DFT results

crystal  system  method  remark  EB(Ti 2p3/2) − EB(substrate Ti 2p3/2) [eV]  initial-state contribution to the substrate-referenced titanium 2p3/2 binding-energy shift [eV]  final-state (screening) contribution to the Ti 2p3/2 binding energy shift from the substrate line [eV]
clean C54-TiSi2(001)  surface Ti atom (bonded to H and 8 Si, and to Si of the adsorbate; 0.1 Å above the adsorbate-free surface's top heavy atom; one of 3 alike) beside intact adsorbed Si2H6, coverage 0.64 per nm²  r²SCAN ΔSCF on r²SCAN+rVV10 geometries  its lab check passed, but had no case like this; the thin slab distorts; the surface is metastable, as it has a lower form; partly dissociated, with a bond stretched by over 18%; at best metastable, as a reacted form is lower  0.55  0.79  -0.24